Calculated properties

## Mo4ZnC2P in P-6m2
GGA-PBEsol results
volume per atom: 12.7 Å3/atom

## ordered RbAu3Si0.5Ge0.5 in R3m
GGA-PBEsol results
volume per atom: 23.3 Å3/atom

## Ti5MoAl2C4 in P-3m1
MACE-MPA-0 (machine-learned potential) results
volume per atom: 12.7 Å3/atom

## H2As2ZrO6 in P-3m1
LDA results
volume per atom: 12.9 Å3/atom